First-principles data

Task: estimate the HSE06 result for Pm₂GeO₅ in No. 14 (temperature: 300).
Answer: lattice thermal conductivity along c at 300 K by the Boltzmann equation in HSE06 2.50 W/(m K)

Task: estimate the r²SCAN+rVV10 result for Sr₇LaSi₁₆ in No. 191.
Answer: width of the clear window above the lowest plasmon 0.00 eV, width of the hyperbolic range of photon energy 0.00 eV, chroma C* 31, lightness L* 78, redness a* 6 and yellowness b* 30

Q: What does r2SCAN give for SrAg₆Al₄Ge₂O₁₂ in No. 8?
A: The contrast of the reflectance between polarisations at 633 nm is 60 points, the mean ε2 of the transitions between bands from 800 to 2500 nm is 0.0, the mean absorption of a small sphere in water from 700 to 1350 nm is 38.5 μm² per μm³ and the mean absorption of a small sphere in water from 400 to 700 nm is 4.7 μm² per μm³.

Q: What does r²SCAN+rVV10 give for Pt₂AuIn₃Sn₃ in No. 156?
A: The net moment is 0.00 μB per atom.

Q: What does vdW-DF-cx give for MgZr₃N₂Cl₆ in No. 156?
A: The density is 3.77 g/cm³, the energy above competing phases is 18 meV/atom and the states at Fermi level is 0.08 per eV per atom.

Q: What does r2SCAN give for Zn(OH)₂·H₂O in No. 9?
A: The static permittivity is 5.2.

Task: estimate the anisotropic Eliashberg theory in r²SCAN result for TmTa₂B₆ in No. 191.
Answer: superconducting temperature by anisotropic Eliashberg theory in r2SCAN 0.7 K

Task: estimate the r²SCAN+rVV10 result for CaSb₂S₄ in No. 12.
Answer: bulk modulus 22 GPa